Computed values

According to DFT-PBEsol, a neutral native N interstitial in Hf5CrN6 (space group P2/m, #10) (24-atom cell) has a largest shift of a host atom of 0.673 Å.

At the PET-OMat-S (machine-learned potential) level, AuAg5Zn6 (space group Cmmm, #65) shows an energy of formation of -0.09 eV per atom.

At the HISS level, the W7Ag (100) surface (space group Cmmm, #65) (7.9 Å film) shows a calculated band gap of 0.00 eV.

At the BEEF-vdW level, the B2NP (100) surface (space group P-4m2, #115) (10.1 Å film) shows an electron affinity of 5.12 eV.

According to MACE-MPA-0 (machine-learned potential), Ta2Nb2CrN5 (space group I4mm) (remark: not the ground state) has a shear modulus (Hill average) of 79.82 GPa, a Young's modulus (Hill average) of 219.1 GPa, an elastic constant C11 of 434.4 GPa, an elastic constant C12 of 322.9 GPa, an elastic constant C13 of 188.7 GPa and an elastic constant C33 of 362.9 GPa.

At the r²SCAN+D3(BJ)-ATM level, ZrS2I2 (space group P-1, #2) shows a mean electron mass of 2.00 electron masses.

According to MACE-MPA-0 (machine-learned potential), Ta2IrRu5Si4 (space group I4/mmm, #139) has a transverse speed of sound in a polycrystal of 2.853 km/s and an elastic Debye temperature of 398.0 K.

According to DFT-r2SCAN, Ge substituting for Si (site 1 of 2) in CaLaAg4Si4 (space group P4/mmm) (1 in 16) has a density of states within about 0.4 eV of the Fermi level of 0.267 states/eV per atom.

According to DFT-r2SCAN, a neutral Co vacancy in W2CoPt (space group I4/mmm, #139) (36-atom cell, from the pure elements) has a defect formation energy of 2.27 eV.

At the DFT-PBEsol level, HfZr3Au2 (space group P4mm) shows a density of states within about 0.2 eV of the Fermi level of 0.475 states/eV per atom, a shear modulus (Hill average) of 49.75 GPa, a Young's modulus (Hill average) of 133.0 GPa, an elastic constant C11 of 198.0 GPa, an elastic constant C12 of 85.99 GPa and an elastic constant C13 of 121.0 GPa.

According to DFT-r2SCAN, neutral antisite W on the Ta sublattice in TaNbW2 (space group Fm-3m, #225) (32-atom cell, from the pure elements) has a defect formation energy of -0.10 eV.

According to DFT-PBEsol, Cd2Hg2SiGeSe8 (space group C2) (remark: doubtful) has a mean electronic relative permittivity of 9.482 and a long-wavelength refractive index (mean over directions) of 3.079.